Computed values

When an O atom (bonded to 1 In, 1 Ga and 1 Zn; 3.17 Å from the defect) at an O vacancy (charge 0; the missing O was bonded to 3 In and 1 Ga; nearest metals In at 1.6 Å, In at 2.2 Å, In at 2.5 Å, Ga at 2.6 Å and Zn at 3.4 Å) in low-density amorphous InGaZnO4 (4.75 g/cm³) is calculated with HSE06 on r2SCAN geometries (remark: such values missed their lab check; a learned potential made the glass), the electric quadrupole coupling constant C_Q of the O-17 nucleus is 6.27 MHz.
When a C atom (in C6H17HfN2; bonded to 2 H, N and C; one of 2 alike) of the adsorbed product of the step O-Hf(NEtMe)3* + H2 → O-HfH(NEtMe)2* + HNEtMe (earlier: Hf(NEtMe)4 binds at O-H and loses NEtMe as HNEtMe) on (101)-oriented α-cristobalite SiO2 with a single-silanol surface concentration of 4.9 × 10¹⁴ cm⁻² (coverage = 0.61/nm2) is calculated with r2SCAN on r2SCAN+rVV10 geometries (remark: the product may have lower forms), the net Bader charge of the carbon atom in the ground state is 0.43 e, the Bader atomic charge q(C) in the core-hole final state, hole charge counted is -0.72 e, the number of electrons gained by the adsorbate on core-hole formation from Bader analysis, which overestimates the charge transfer is 0.08 and the max–min spread in initial-state C 1s chemical shifts among like atoms is 0.13 eV.